Crystal, Symmetry, System, Functional, Remark, Result
BaAgGa3, "I4mm, No. 107", "+2.4% biaxial strain in the (001) plane, other dimensions held", HSE06, without LO-TO splitting, top zone-centre optical mode 159 cm^-1
Mn5Hg2S6Se, Imm2, -, PET-OMat-S (machine-learned potential), not the ground state, VRH shear modulus G 16.17 GPa; VRH-averaged elastic modulus E 44.07 GPa; ν_H 0.363; polycrystalline longitudinal sound velocity 4.019 km/s; aggregate shear-wave velocity V_S 1.864 km/s; Debye characteristic temperature from elastic data 216.3 K